formula	space group	system	method	density of states within about 0.4 eV of the Fermi level [states/eV per atom]
Al3Co3Si4	Im-3m	Sn atom occupying an Al lattice site, 1 in every 12 substituted	optB86b-vdW	0.293